First-principles data

Ti$_3$In, (0001)-oriented film, ~7 Å thick, outermost In replaced by Ga by DFT (PBEsol) -> average nearest-neighbor distance 2.830 Å, geometric thickness (center to center of the outermost atoms) 4.567 Å, separation between a replacement atom and the closest atom in the rest of the thin film 2.835 Å